Calculated properties

Within GGA-PBEsol, Mg5ZnO6 (Cmmm) (at 7.5 GPa) is found to have a minimum optical phonon frequency ω_min at the Γ point (imaginary modes negative) of 178.5 cm-1, an average ε∞ of 3.436 and a long-wavelength refractive index n∞ averaged over polarisation directions of 1.854.
fluorite calcium difluoride (+2% biaxial strain in the (001) plane, other dimensions held) was studied in SevenNet-0+D3(BJ) (machine-learned potential), where its minimum optical phonon frequency ω_min at the Γ point (imaginary modes negative) equals 192.5 cm-1.
LiFeN (P6_3mc) was studied in MACE-MPA-0 (machine-learned potential) (remark: doubtful: it relaxed to a cell whose proportions differ from the given one's by over 8%), where its minimum optical phonon frequency ω_min at the Γ point (imaginary modes negative) equals 32.09 cm-1.
Sn2SrCaTi4O12 (I4/mmm) was studied in DFT-LDA, where its minimum optical phonon frequency ω_min at the Γ point (imaginary modes negative) equals -159.9 cm-1.
Within GGA-PBEsol, CuBeAs (P63/mmc) (remark: doubtful) is found to have a minimum optical phonon frequency ω_min at the Γ point (imaginary modes negative) of -162.0 cm-1.
Within GGA-PBEsol, SnSiO4 (Cmmm) (+0.5% biaxial strain in the (010) plane) is found to have a minimum optical phonon frequency ω_min at the Γ point (imaginary modes negative) of 144.0 cm-1.
Hf2CoNi3Si4 (C222) was studied in PET-OMat-S (machine-learned potential), where its minimum optical phonon frequency ω_min at the Γ point (imaginary modes negative) equals 95.33 cm-1.
SnGe7 (Amm2) was studied in GFN1-xTB (tight binding), where its minimum optical phonon frequency ω_min at the Γ point (imaginary modes negative) equals 34.99 cm-1.
Within MACE-MPA-0 (machine-learned potential), ZrPb2O6 (C222) is found to have a minimum optical phonon frequency ω_min at the Γ point (imaginary modes negative) of -58.00 cm-1.
GaAlAsSb (R3m) (+2.25% shear strain between [0001] and [1-100]) was studied in PET-OMat-S+D3(BJ) (machine-learned potential), where its minimum optical phonon frequency ω_min at the Γ point (imaginary modes negative) equals 46.40 cm-1.
HgZnSSe (R3m) was studied in GGA-PBEsol, where its minimum optical phonon frequency ω_min at the Γ point (imaginary modes negative) equals 35.31 cm-1.
2H β-gallium monoselenide (+1.6% biaxial strain in the (0001) plane, other dimensions held) was studied in PBE+D3(BJ), where its minimum optical phonon frequency ω_min at the Γ point (imaginary modes negative) equals 18.05 cm-1.